First-principles data

At the LDA (VWN) level, HfTi₂CN₂ [Imm2, No. 44] (uniaxial [100] strain of -1%) shows a DOS within ~0.2 eV of E_F of 0.359 states/eV per atom.

At the DFT (PBE) level, rocksalt VN [Fm-3m, No. 225] shows a DOS within ~0.2 eV of E_F of 0.861 states/eV per atom and a ⟨v_F⟩ of 4.359 10⁵ m/s.

According to DFT (PBE), Fe2RuNi [P4/mmm] (remark: not the ground state; doubtful) has a DOS within ~0.2 eV of E_F of 1.496 states/eV per atom and a spin polarization P close to the Fermi level of -28.18 %.

According to DFT (PBEsol), the tungsten molybdenum nitride WMoN₂ [P3m1, No. 156] (at p = 6 GPa) has a DOS within ~0.2 eV of E_F of 0.330 states/eV per atom.